With transition-state theory on rev-vdW-DF2//r2SCAN+rVV10 (no better than guessing on published processes), we obtain for the initial uptake of pentakis(dimethylamido)tantalum after the inhibitor acetylacetone (enol) (100 Pa; a full layer wherever it stays) on bare W(110) versus methylated amorphous SiO2 (a model of SiOCH), with 2.8 Si-CH3 and 1.4 OH per nm² (precursor at 10 Pa) (remark: this method missed its lab check on sticking probabilities; first steps on ideal surfaces, not a film's selectivity; one patch of a glass that a learned potential made; the slab may have a lower form; this approach missed its lab check on selectivity; uptake on W(110) may be too low) a log10 of the uptake rate on W(110) over that on SiOCH (150 °C) of -63.7, a log10 of the uptake rate on W(110) over that on SiOCH (250 °C) of -53.5 and a log10 of the uptake rate on W(110) over that on SiOCH (350 °C) of -46.3.